Calculated properties

PBEsol on r2SCAN geometries predicts that the recoil ejection of O from the surface of non-crystalline HfO2 carrying OH at 6.7 nm⁻² (oxygen at a depth of 3.17 Å from the slab's highest atom, attached through 3 O–Hf bonds, recoiling perpendicularly outward, 0 K, 1.19 nm² cell) (remark: not checked against measurements; a learned potential made the glass) has a single-point removal energy of neutral O with no geometry optimization of 10.10 eV.